When orthorhombic Pt₂RhMn (No. 65) is calculated with r²SCAN, the formation energy is -0.44 eV/atom.